Simulation summary

NpLi₄O₅ (I4/m, tetragonal) by SevenNet-0 (machine-learned potential) -> average volume per atom 10.1 Å3/atom
Ni₉Co₂Cr (P4/mmm, tetragonal) by GGA-PBEsol -> VRH shear modulus G 110.8 GPa, modulus of elasticity (Hill average) 286.2 GPa, elastic stiffness constant C11 321.6 GPa, elastic stiffness constant C12 186.9 GPa, elastic stiffness constant C13 182.5 GPa, elastic stiffness constant C33 318.9 GPa
NaTi2O4 (Pnma) by GGA-PBEsol -> density of electronic states g(E) within roughly 0.4 eV on either side of the Fermi level 0.505 states/eV per atom, spin polarization ratio near the Fermi energy 41.07 %, max. atomic spin moment m_s 0.318 μB
Y₄SeS₂ (R3̄m, rhombohedral) by HSE -> calculated E_gap 0.00 eV
Pr2Zr2O5S2 (I4/mmm) by HSE12 -> max. atomic spin moment m_s 1.905 μB
ZnCu₂Sr₂O₂Se₂ (I4/mmm, tetragonal) by GGA-PBEsol -> bulk modulus 82 GPa
NiCoFe₂Pt (P4mm, tetragonal) by r²SCAN -> density of electronic states g(E) within roughly 0.2 eV on either side of the Fermi level 0.644 states/eV per atom, spin polarization ratio near the Fermi energy -52.70 %, max. atomic spin moment m_s 3.192 μB
SiGe (Pmma, orthorhombic) by GFN1-xTB (tight binding) -> Θ_D (elastic) 381.6 K
GaFeMn₂ (F4̄3m, cubic) by r²SCAN (remark: doubtful) -> VRH shear modulus G 52.57 GPa, modulus of elasticity (Hill average) 129.0 GPa, elastic stiffness constant C11 93.71 GPa, elastic stiffness constant C12 71.22 GPa, elastic stiffness constant C44 126.4 GPa, Poisson's ratio (Voigt–Reuss–Hill average) 0.227
CdMg₃NaP₃ (Pmm2, orthorhombic) by mBEEF -> E_f -0.53 eV per atom
In₂Al₃Y₃N₈ (P2/m, monoclinic) by HSE -> calculated E_gap 3.03 eV
Pd6SbTe2 (I4mm), at 2.5 GPa by r²SCAN -> average volume per atom 18.7 Å3/atom